When the aqueous reaction between the OH⁻ anion and Si(OH)3-CH2CH2SiH3 (a cluster analogue of SiC or SiCO) that breaks the Si–C linkage (with 3 extra explicit water molecules and 1 M etchant, via an associative route) is calculated with ωB97M-V/SMD//B3LYP-D4 (remark: this method missed its lab check), the Δ‡G at 25 °C (greatest increase from the reactants or any preceding local minimum) is 144.3 kJ/mol, the common logarithm of the transition-state theory (TST) rate per bond per second in 1 molar etchant at 25 °C is -12.5 and the log10 k_Eyring (second order, per bond, k in L mol⁻¹ s⁻¹, dilute limit, 25 °C) is -10.1.

We ran r2SCAN-D4/SMD//B3LYP-D4 on Ge–H bond oxidation in GeH(GeH3)2-H (germanium cluster model) by aqueous H2O2 (1 further explicit water, etchant at 1 mol/L, one-step oxidation) (remark: this method missed its lab check; B3LYP-D4 and ωB97M-V disagree, so the saddle may be misplaced; ωB97M-V's barriers for Ge and SiGe are far above those from measured etch rates) and found that its Δ‡G at 25 °C (greatest increase from the reactants or any preceding local minimum) is 86.9 kJ/mol and its common logarithm of the transition-state theory (TST) rate per bond per second in 1 molar etchant at 25 °C is -2.4.

When aqueous Si–N bond cleavage in Si(NH2)3-NHSiH3 (Si3N4 cluster model) by H2O with the assistance of HF (with 3 extra explicit water molecules and 1 M etchant, via an associative route) is calculated with r2SCAN-D4/SMD//B3LYP-D4 (remark: this method missed its lab check; ωB97M-V's Si-N barriers are far below those from measured etch rates), the Δ‡G at 25 °C (greatest increase from the reactants or any preceding local minimum) is 32.0 kJ/mol and the common logarithm of the transition-state theory (TST) rate per bond per second in 1 molar etchant at 25 °C is 7.2.

We ran LC-ωPBE-D3(BJ)/SMD//B3LYP-D4 on the aqueous cleavage of the Hf-O bond of Hf(OH)3-OZr(OH)3 (a cluster model of doped or mixed HfO2) by F⁻ (3 further explicit waters, etchant at 1 mol/L, an alternative to the lowest path found, a path on which the metal first binds the new group) (remark: this method missed its lab check; the metal has fewer neighbors than in many solids, so may react far more easily than its film; the metal may hold too few waters; ωB97M-V's barriers on metals are below measured ones; forms with a further bridge, which can be much lower, were left out) and found that its Δ‡G at 25 °C (greatest increase from the reactants or any preceding local minimum) is 59.7 kJ/mol.

When the cleavage of the Si–O bond by aqueous HF2⁻ in the Si(OH)3-OSiH3 cluster model of SiO2 (2 additional explicit H₂O, etchant at 1 mol L⁻¹, alternative pathway (associative) rather than the lowest found) is calculated with LC-ωPBE-D3(BJ)/SMD//B3LYP-D4 (remark: this method missed its lab check), the Δ‡G at 25 °C (greatest increase from the reactants or any preceding local minimum) is 51.2 kJ/mol.

When the aqueous cleavage of the Si-H bond of Si-H on the dimer of a nine-atom cage cut from Si(100) and capped with H (a cluster model of silicon) by water (3 further explicit waters, in pure water, associative path) is calculated with PBE0-D3(BJ)/SMD//B3LYP-D4 (remark: this method missed its lab check), the Δ‡G at 25 °C (greatest increase from the reactants or any preceding local minimum) is 124.2 kJ/mol and the lg(k/s⁻¹) per bond from Eyring theory in pure H2O at 25 °C is -9.0.

When the cleavage of the Si–O bond by aqueous H2F3⁻ in the SiF3-OSiH3 cluster model of SiO2 (with 3 extra explicit water molecules and 1 M etchant, via an associative route) is calculated with LC-ωPBE-D3(BJ)/SMD//B3LYP-D4 (remark: this method missed its lab check), the Δ‡G at 25 °C (greatest increase from the reactants or any preceding local minimum) is 33.7 kJ/mol and the common logarithm of the transition-state theory (TST) rate per bond per second in 1 molar etchant at 25 °C is 6.9.

We ran LC-ωPBE-D3(BJ)/SMD//B3LYP-D4 on Si–Cl bond cleavage in Si(OH)3-Cl by F⁻ in aqueous solution (with 3 extra explicit water molecules and 1 M etchant, via an associative route) (remark: this method missed its lab check) and found that its Δ‡G at 25 °C (greatest increase from the reactants or any preceding local minimum) is 34.6 kJ/mol and its common logarithm of the transition-state theory (TST) rate per bond per second in 1 molar etchant at 25 °C is 6.7.

We ran ωB97M-V/C-PCM//B3LYP-D4 on aqueous-phase oxidation by the HO2⁻ anion of the Ge–H bond in SiGe modeled as a Ge(SiH3)3–H cluster (one-step oxidation, [etchant] = 1 M, 3 extra explicit H2O) (remark: this method missed its lab check; probably too high, as this functional overestimates saddles with a long O-O bond; ωB97M-V's barriers for Ge and SiGe are far above those from measured etch rates) and found that its Δ‡G at 25 °C (greatest increase from the reactants or any preceding local minimum) is 132.1 kJ/mol and its common logarithm of the transition-state theory (TST) rate per bond per second in 1 molar etchant at 25 °C is -10.4.

We ran ωB97M-V/SMD//B3LYP-D4 on aqueous Si–N bond cleavage in Si(NH2)2(OH)-N(SiH3)2 (Si3N4 cluster model) by H2O with the assistance of H3PO4 (with 3 extra explicit water molecules and 1 M etchant, via an associative route) (remark: this method missed its lab check; probably overstates the barrier, as another protonated group would leave first; ωB97M-V's Si-N barriers are far below those from measured etch rates) and found that its Δ‡G at 25 °C (greatest increase from the reactants or any preceding local minimum) is 58.5 kJ/mol and its common logarithm of the transition-state theory (TST) rate per bond per second in 1 molar etchant at 25 °C is 2.6.

We ran ωB97M-V/C-PCM//B3LYP-D4 on Sn–O bond cleavage by H3PO4 in the tin silicate cluster model Sn(OH)3-OSi(OH)3 in aqueous solution (1 M etchant, 3 more waters treated explicitly, bond from the metal to the incoming group forms first) (remark: this method missed its lab check; the vibrations don't confirm a saddle; the metal has fewer neighbors than in many solids, so may react far more easily than its film; the metal may hold too few waters; ωB97M-V's barriers on metals are below measured ones; forms with a further bridge, which can be much lower, were left out) and found that its Δ‡G at 25 °C (greatest increase from the reactants or any preceding local minimum) is 41.2 kJ/mol and its common logarithm of the transition-state theory (TST) rate per bond per second in 1 molar etchant at 25 °C is 5.6.

We ran r2SCAN-D4/SMD//B3LYP-D4 on nucleophilic cleavage of the Si–Cl bond in Si(SiH3)3–Cl (a cluster model for Si following a halogen etch) by the F⁻ anion in aqueous media (with 4 extra explicit water molecules and 1 M etchant, via an associative route) (remark: this method missed its lab check; rough, as its top isn't a saddle) and found that its Δ‡G at 25 °C (greatest increase from the reactants or any preceding local minimum) is 42.8 kJ/mol and its common logarithm of the transition-state theory (TST) rate per bond per second in 1 molar etchant at 25 °C is 5.3.

We ran ωB97M-V/SMD//B3LYP-D4 on the aqueous Si(OSiH3)2Cl-OSiH3 + HF + H3O⁺ reaction (Si–O cleavage, SiO2 cluster model) (associative route in 1 M pre-associated etchant with 3 extra explicit solvent waters) (remark: this method missed its lab check) and found that its Δ‡G at 25 °C (greatest increase from the reactants or any preceding local minimum) is 68.7 kJ/mol and its log10 of the Eyring rate constant per bond (s⁻¹) at 25 °C and 1 M preassociated etchant is 0.8.

We ran DLPNO-CCSD(T)/CBS//B3LYP-D4 plus ωB97M-V/SMD solvation on acid hydrolysis of the Si–N bond in the silicon nitride cluster model Si(NH2)2F-NH2 by H3O⁺ in aqueous solution (associative pathway, second alternative to the lowest one located, 3 additional explicit waters, etchant concentration 1 mol/L) (remark: this method missed its lab check; ωB97M-V's Si-N barriers are far below those from measured etch rates) and found that its Δ‡G at 25 °C (greatest increase from the reactants or any preceding local minimum) is 55.4 kJ/mol.

When the aqueous In(OH)2(H2O)-SbH2 + HBr reaction (In–Sb cleavage, InSb cluster model) (3 additional explicit water molecules, 1 M preassociated etchant, direct pathway without adduct formation) is calculated with ωB97M-V/C-PCM//B3LYP-D4 (remark: this method missed its lab check; a lower path may exist; the metal has fewer neighbors than in many solids, so may react far more easily than its film; the metal may hold too few waters; ωB97M-V's barriers on metals are below measured ones), the effective activation Gibbs energy at 25 °C (maximum rise above the lowest preceding minimum, reactants and off-path minima included) is 171.1 kJ/mol and the log10 of the Eyring rate constant per bond (s⁻¹) at 25 °C and 1 M preassociated etchant is -17.2.

We ran LC-ωPBE-D3(BJ)/SMD//B3LYP-D4 on the aqueous Ge(SiH3)(OH)2-SiH3 + NH3 reaction (Ge–Si cleavage, SiGe cluster model) (3 additional explicit H₂O, etchant at 1 mol L⁻¹, alternative pathway (associative) rather than the lowest found) (remark: this method missed its lab check; ωB97M-V's barriers for Ge and SiGe are far above those from measured etch rates) and found that its Δ‡G at 25 °C (greatest increase from the reactants or any preceding local minimum) is 152.9 kJ/mol.

We ran ωB97M-V/SMD//B3LYP-D4 on aqueous Si–N bond cleavage in Si(OH)3-NHSiH3 (Si3N4 cluster model) by H2O with the assistance of H2SO4 (associative route in 1 M pre-associated etchant with 3 extra explicit solvent waters) (remark: this method missed its lab check; ωB97M-V's Si-N barriers are far below those from measured etch rates) and found that its Δ‡G at 25 °C (greatest increase from the reactants or any preceding local minimum) is 28.2 kJ/mol and its log10 of the Eyring rate constant per bond (s⁻¹) at 25 °C and 1 M preassociated etchant is 7.9.

When the aqueous cleavage of the Ge-O bond of Ge(OH)3-OSiH3 (a cluster model of SiGe's oxide) by Cl⁻ (3 further explicit waters, etchant at 1 mol/L, associative path) is calculated with r2SCAN-D4/SMD//B3LYP-D4 (remark: this method missed its lab check), the Δ‡G at 25 °C (greatest increase from the reactants or any preceding local minimum) is 67.3 kJ/mol and the common logarithm of the transition-state theory (TST) rate per bond per second in 1 molar etchant at 25 °C is 1.0.

We ran ωB97M-V/C-PCM//B3LYP-D4 on the aqueous GeF3-SiH3 + HF reaction (Ge–Si cleavage, SiGe cluster model) (3 additional explicit H₂O, etchant at 1 mol L⁻¹, alternative pathway (associative) rather than the lowest found) (remark: this method missed its lab check; ωB97M-V's barriers for Ge and SiGe are far above those from measured etch rates) and found that its Δ‡G at 25 °C (greatest increase from the reactants or any preceding local minimum) is 193.9 kJ/mol.

We ran DLPNO-CCSD(T)/CBS//B3LYP-D4 plus ωB97M-V/SMD solvation on the cleavage of the Ga–As bond by aqueous OH⁻ in the Ga(OH)2(H2O)-AsH2 cluster model of GaAs (no further explicit waters, etchant at 1 mol/L, hydrolysis) (remark: this method missed its lab check; the metal has fewer neighbors than in many solids, so may react far more easily than its film; the metal may hold too few waters; with so few waters the separated reactants lie too high, so the etchant seems too reactive; ωB97M-V's barriers on metals are below measured ones) and found that its Δ‡G at 25 °C (greatest increase from the reactants or any preceding local minimum) is 92.9 kJ/mol and its common logarithm of the transition-state theory (TST) rate per bond per second in 1 molar etchant at 25 °C is -3.5.

We ran r2SCAN-D4/SMD//B3LYP-D4 on the splitting of the Si–N linkage of Si(NHSiH3)3-NH2 (a molecular model of silicon nitride) by a pair of HF molecules in aqueous media (associative route in 1 M pre-associated etchant with 3 extra explicit solvent waters) (remark: this method missed its lab check; ωB97M-V's Si-N barriers are far below those from measured etch rates) and found that its Δ‡G at 25 °C (greatest increase from the reactants or any preceding local minimum) is 24.3 kJ/mol and its log10 of the Eyring rate constant per bond (s⁻¹) at 25 °C and 1 M preassociated etchant is 8.5.

When the cleavage of the Zr–O bond by aqueous HF2⁻ in the Zr(OH)3-OZr(OH)3 cluster model of ZrO2 (1 M etchant, 3 more waters treated explicitly, bond from the metal to the incoming group forms first) is calculated with LC-ωPBE-D3(BJ)/SMD//B3LYP-D4 (remark: this method missed its lab check; the metal has fewer neighbors than in many solids, so may react far more easily than its film; the metal may hold too few waters; ωB97M-V's barriers on metals are below measured ones; forms with a further bridge, which can be much lower, were left out), the Δ‡G at 25 °C (greatest increase from the reactants or any preceding local minimum) is 50.6 kJ/mol and the common logarithm of the transition-state theory (TST) rate per bond per second in 1 molar etchant at 25 °C is 3.9.

We ran ωB97M-V/SMD//B3LYP-D4 on the aqueous cleavage of the Si-O bond of Si(CH3)3-OSiH3 (a cluster model of a low-k organosilicate) by acetic acid (1 M etchant, 3 more waters treated explicitly, direct channel with no intermediate adduct, distinct from the lowest-lying path found) (remark: this method missed its lab check) and found that its Δ‡G at 25 °C (greatest increase from the reactants or any preceding local minimum) is 117.8 kJ/mol.

We ran LC-ωPBE-D3(BJ)/SMD//B3LYP-D4 on aqueous Si–N bond cleavage in Si(NH2)2(OH)-NH2 (Si3N4 cluster model) by H2O with the assistance of H3PO4 (with 3 extra explicit water molecules and 1 M etchant, via an associative route) (remark: this method missed its lab check; ωB97M-V's Si-N barriers are far below those from measured etch rates) and found that its Δ‡G at 25 °C (greatest increase from the reactants or any preceding local minimum) is 39.6 kJ/mol and its common logarithm of the transition-state theory (TST) rate per bond per second in 1 molar etchant at 25 °C is 5.8.